BEEF-vdW predicts that a (110)-oriented surface of tetragonal AgSn4Se5 in No. 87 (6.5 Å thin film) has a calculated electronic band gap of 0.00 eV.

PBEsol gives neutral O in an interstitial position in monoclinic Ru5Rh4Pt in No. 6 (40-atom simulation cell, with respect to the elemental phases) a formation enthalpy of 1.77 eV.

rev-vdW-DF2 gives monoclinic HfTiSnSe3S3 in No. 8 a volume per atom of 23.2 Å³ per atom.

revTPSS gives monoclinic MoWPt4Si6 in No. 6 a density of electronic states g(E) within roughly 0.4 eV on either side of the Fermi level of 0.215 states/eV per atom.